formula & case & theory & remark & ¹⁷O quadrupolar coupling constant C_Q [MHz] \\
\hline
InGaZnO4 (amorphous, low density, 5.24 g/cm³) & O atom (bonded to 2 In and 2 Zn at 1.89 to 2.38 Å), undefected host, quenched structure no. 3 & LAK on r2SCAN geometries & such values missed their lab check; a learned potential made the glass & -2.00 \\